PBEsol0 run on K2AlInTe4 (I-42m) finished: calculated band gap = 2.53 eV
PBE+D3(BJ) run on beta-gallium(II) sulfide, neutral vacant gallium site, (0001)-oriented, in-plane biaxial strain of +1%, supercell size 32 atoms finished: mean outward displacement of first-shell atoms from the defect site = 0.025 Å, largest host-atom relaxation distance = 0.894 Å